Calculated properties

crystal; symmetry; system; method; remark; result
reaction HCOOH* → HCO* + OH* on Ru(0001) precovered with 1.3 PhEt per nm²; -; 1.59 nm² cell, PhEt: ethylbenzene; r2SCAN+rVV10//rev-vdW-DF2; "the same calculation in rev-vdW-DF2 missed its lab check on clean surfaces' barriers; an adsorbed state may be short-lived"; reverse activation barrier from the separately adsorbed products 0.94 eV
clean (111) surface of copper; -; "reaction HfCp(NMe2)3 → Hf(C5H5)(NMe2)2* + NMe2* (HfCp(NMe2)3 = (cyclopentadienyl)tris(dimethylamido)hafnium) at a full inhibitor layer of acetylacetone (enol) (bound by Hacac → C5H7O2* + ½ H2; 2.7 per nm²), less one molecule per cell,, 1.48 nm² of surface per supercell"; optB88-vdW//r2SCAN+rVV10; "not checked against measurements; the inhibitors move aside, over an unknown barrier"; reaction energy (from the separated reactants to the adsorbed products) -0.01 eV
interstitial F in amorphous In-Ga-Zn oxide (In:Ga:Zn = 2:1:1); -; at a site where it rests at charge -1 as a fluoride ion, with F bonded to In at 2.26 Å, In at 2.44 Å, In at 2.47 Å, Fermi level at the conduction band minimum, against ½F2; r2SCAN; "a learned potential made the glass; not checked against measurements; one site in one model"; formation energy (charge -1) -2.92 eV
F occupying the oxygen site in amorphous 1:1:2 In-Ga-Zn oxide; -; on a threefold-coordinated O site with Ga (1.79, 1.85 Å) and Zn (1.94 Å) neighbors in the pristine host; HISS; "a learned potential made the glass; not checked against measurements; one site in one model"; "reaction energy of filling the O vacancy (negative if favourable) (from ½F2, charge 0 when empty and +1 when filled, Fermi level at the conduction band minimum) -3.82 eV; reaction energy of filling the O vacancy (negative if favourable) (from ½F2, charge +2 when empty and +1 when filled, Fermi level at the conduction band minimum) -4.59 eV"
amorphous In-Ga-Zn oxide (In:Ga:Zn = 3:2:1); -; "Zn atom (bonded to 4 O; 3.06 Å from the defect) at an O vacancy holding two H (charge 0; as two H on metals; the missing O was bonded to 2 In, 1 Ga and 1 Zn; nearest metals Zn at 1.9 Å, Ga at 2.1 Å, In at 2.5 Å, In at 3.1 Å and In at 3.6 Å)"; r2SCAN; "not checked against measurements; a learned potential made the glass; with the core hole its sign may differ"; "initial-state Zn 1s binding-energy shift (relative to its element's mean in the defect-free film) 0.12 eV; initial-state Zn 1s binding-energy shift (relative to the same atom without the defect) 0.02 eV"
an isolated pair of neutral Pt and Bi atoms; -; lowest electronic state found, classical scattering by the repulsive part of the potential, by centre-of-mass energy; scalar-relativistic LDA; not checked against measurements; "momentum-transfer cross section (at 100 eV) 6.07 Å²; momentum-transfer cross section (at 300 eV) 4.10 Å²; momentum-transfer cross section (at 1000 eV) 2.43 Å²; momentum-transfer cross section (at 3000 eV) 1.40 Å²"
amorphous In-Ga-Zn-O (In:Ga:Zn = 2:1:2); -; O atom (bonded to 2 In and 1 Ga at 1.79 to 2.24 Å), pristine, quenched model 3; LAK on r2SCAN geometries; "such values missed their lab check; a learned potential made the glass"; quadrupole coupling C_Q of ¹⁷O 4.03 MHz
cubic ruthenium aluminide (RuAl); Pm-3m; substrate-free layer, 0.42 nm thick, parallel to the (110) plane, thickness of 2 atomic planes; RPBE on rescaled r2SCAN geometries; this method missed its lab check on elements' work functions; work function 4.42 eV
pristine monoclinic ZrO2(-111); -; "Si atom (in C3H9Si; bonded to 3 C, and to O of the surface) of the adsorbed product of the step SiMe3(NMe2) → SiMe3* + NMe2*, coverage = 0.75/nm2"; HSE06 ΔSCF on r2SCAN+rVV10 geometries; "its lab check passed, but had no case like this; the product may have lower forms"; core-level Si 2p3/2 binding energy (from the vacuum level of the adsorbate-free surface, calibrated to one measured line) 105.95 eV
w-Al0.67Sc0.33N(0001) capacitor (Nb(110) electrodes, shorted, V = 0); -; abrupt-interface single-domain slab with 8 cation planes, minority cations forming ordered zigzag chains, film lattice imposed in plane on bcc Nb; LDA on r2SCAN+rVV10 geometries; "the same calculation in r2SCAN+rVV10 missed its lab check; the electrode is strained by up to 5.1%; includes any change in the interface's bonding"; change in the electron barrier on polarization switching (pointing away from the electrode minus toward it) -0.06 eV
a-In-Zn-O (cation ratio In:Zn = 1:2); -; "O atom (bonded to 1 In and 3 Zn; 3.27 Å from the defect) at an O vacancy holding one H (charge +1; as H on metal; the missing O was bonded to 2 In and 2 Zn; nearest metals Zn at 1.9 Å, In at 2.1 Å, In at 2.3 Å, Zn at 2.9 Å and Zn at 3.5 Å)"; LAK on r2SCAN geometries; "such values missed their lab check; a learned potential made the glass"; quadrupole coupling C_Q of ¹⁷O 1.61 MHz
amorphous In-Ga-Zn-O (In:Ga:Zn = 5:1:3); -; O atom (bonded to 2 In and 1 Ga at 1.80 to 2.19 Å), pristine, quenched model 1; HSE06 on r2SCAN geometries; "such values missed their lab check; a learned potential made the glass"; quadrupole coupling C_Q of ¹⁷O 4.18 MHz
Ga dangling bond (backed by two As and one O) with Si in place of the Ga near the interface of Al2O3 on cation-terminated In0.5Ga0.5As(001); -; depth 0.4 Å in In0.5Ga0.5As from interface 1, upper cation-terminated In0.5Ga0.5As(001)/Al2O3 interface; HISS; "one site in one model; the defect moves or rebonds away from this site; the same calculation in HSE06 missed its lab check"; "transition level above valence band of In0.5Ga0.5As (+2/+1) 0.15 eV; transition level above valence band of In0.5Ga0.5As (+1/0) 0.48 eV"
wurtzite Ga0.75Sc0.25N with B on 12.5% of the cation sites; -; stress-free, one quasi-random Ga30Sc12B6N48 cell, single domain; r2SCAN; not checked against measurements; "piezoelectric constant e33 2.02 C/m²; piezoelectric constant e31 -0.44 C/m²; piezoelectric constant e15 -0.17 C/m²; piezoelectric constant e31,f of a clamped film -1.39 C/m²"
cubic BAs; F-43m; N on As's site, charge -1, 1 unpaired electron, N relaxed off the site; HSE06; from a small supercell, whose images affect the defect strongly; "distance from N to B (the 3 nearest B among the neighbors of N and of its starting site) 1.56 Å; stretching force constant between N and B (the 3 nearest B among the neighbors of N and of its starting site) 9.8 eV/Å²; distance from N to B (the 4th nearest B among the neighbors of N and of its starting site) 2.82 Å; stretching force constant between N and B (the 4th nearest B among the neighbors of N and of its starting site) 0.2 eV/Å²"
interstitial O2 molecule in a-InGaZnO of composition In:Ga:Zn = 3:1:2; -; -; HSE06 (relaxed in HSE06); "a learned potential made the glass; not checked against measurements, and a related check on crystals missed"; "standard deviation over sites beside voids of the transition level (0/-2) 0.35 eV; standard deviation over sites beside voids of the transition level (0/-1) 0.50 eV; standard deviation over sites beside voids of the transition level (-1/-2) 0.40 eV"